Computed values

At the r2SCAN level, CuAg4 [I4/mmm, No. 139] shows an interband ε_2 at 3 eV of 3.2 and an interband ε_2 at 5 eV of 4.0.

According to r2SCAN, Sc3Zr3CuTe2 [P-62m] has an interband ε_2 at 3 eV of 12 and an interband ε_2 at 5 eV of 11.

At the r2SCAN level, CaYRh4Sn2 [P-6m2] shows an interband ε_2 at 0.5 eV of 68, an interband ε_2 at 0.75 eV of 46, an interband ε_2 at 1 eV of 30, an interband ε_2 at 1.25 eV of 32, an interband ε_2 at 1.5 eV of 24 and an interband ε_2 at 2 eV of 14.

According to r2SCAN, Y2NiC4 [Ibam] has an interband ε_2 at 0.5 eV of 29, an interband ε_2 at 0.75 eV of 23, an interband ε_2 at 1 eV of 21, an interband ε_2 at 1.25 eV of 17, an interband ε_2 at 1.5 eV of 16 and an interband ε_2 at 2 eV of 12.

At the r2SCAN level, TaNbCo [Fmmm, No. 69] shows an interband ε_2 at 0.5 eV of 110, an interband ε_2 at 0.75 eV of 69, an interband ε_2 at 1 eV of 54, an interband ε_2 at 1.25 eV of 47, an interband ε_2 at 1.5 eV of 42 and an interband ε_2 at 2 eV of 29.

At the r2SCAN level, MgTi2Pd8 [C2/m] shows an interband ε_2 at 3 eV of 20 and an interband ε_2 at 5 eV of 6.1.

According to r2SCAN, PrCo2Ge2 [I4/mmm, No. 139] has an interband ε_2 at 3 eV of 10 and an interband ε_2 at 5 eV of 10.

At the r2SCAN level, SrAuIn [Pnma, No. 62] shows an interband ε_2 at 3 eV of 9.6 and an interband ε_2 at 5 eV of 5.0.

According to r2SCAN, Mg2Rh2Ge3 [C2/m, No. 12] has an interband ε_2 at 0.5 eV of 44, an interband ε_2 at 0.75 eV of 32, an interband ε_2 at 1 eV of 26, an interband ε_2 at 1.25 eV of 18, an interband ε_2 at 1.5 eV of 15 and an interband ε_2 at 2 eV of 16.

At the r2SCAN level, Ce2SnH2 [I4/mmm, No. 139] shows an interband ε_2 at 3 eV of 13 and an interband ε_2 at 5 eV of 7.4.

According to r2SCAN, Ba2YHfO6 [Fm-3m] has an interband ε_2 at 3 eV of 0.07 and an interband ε_2 at 5 eV of 0.00.

At the r2SCAN level, PaPd6Tl [P4/mmm] shows an interband ε_2 at 3 eV of 17 and an interband ε_2 at 5 eV of 11.